Simulation summary

Compound, System, Functional, Remark, Result
Si(100)-(2×1)-H with singly H-terminated dimer atoms, "reaction Si-H* + Sn(NMe2)4 → Si-Sn(NMe2)3* + HNMe2 (ligand exchange on a hydrogen-ended surface), surface supercell of 1.18 nm²", HSE06-D3(BJ)//r²SCAN+rVV10, not checked against measurements, "E_ads of the unreacted molecule (negative = bound) -0.80 eV; reaction energy with both reactants and products at infinite separation -1.15 eV; reaction energy at the most stable site found, from separated reactants to separated products -1.42 eV; energy change from separated reactants to products still adsorbed on the surface -1.52 eV; energy required to desorb the gaseous product 0.37 eV"
amorphous SiO2 with 4.1 OH per nm², "reaction O-SiH2I* + H2O → O-SiH2(OH)* + HI (co-reactant's ligand exchange; following O-H* + SiH2I2 → O-SiH2I* + HI; the grafted Si is bonded to one O of the surface), 1.45 nm² cell", r²SCAN+rVV10, not checked against measurements; one patch of a glass that a learned potential made, E_ads of the unreacted molecule (negative = bound) -0.55 eV; reaction energy with both reactants and products at infinite separation -0.30 eV; energy change from separated reactants to products still adsorbed on the surface -0.68 eV; energy required to desorb the gaseous product 0.37 eV